DFT results

HSE predicts that Ti substituting for Lu (site 2 of 3) in YLuO3 (Cm) (1 in 6) has a theoretical largest eigenvalue gap in the neighborhood of the Fermi level of 2.817 eV, a theoretical energy gap between occupied and unoccupied states of 2.817 eV, a total magnetic moment per cell of 1 μ_B and a max. atomic spin moment ms of 0.766 μ_B.

LDA+U gives Cu2CoSiO5 (C2/m) (remark: doubtful) a theoretical largest eigenvalue gap in the neighborhood of the Fermi level of 1.271 eV and a theoretical energy gap between occupied and unoccupied states of 1.271 eV.